Calculated properties

An O atom (in CH3O3S; bonded to S, and to Ru of the surface; one of 3 alike) of reacted MeSO3H (split into CH3O3S (on Ru) and H (on O)) on Ru(0001) with one hcp-bound O atom per four top-layer Ru atoms (2×2 periodicity) (adsorbate coverage of 0.99 per nm²) was studied in r2SCAN+rVV10 (remark: other products may be lower), where its oxygen–sulfur bond length equals 1.47 Å, its O(adsorbate)-Ru(surface) bond distance equals 2.19 Å and its height relative to the topmost heavy atom of the surface before adsorption equals 1.0 Å.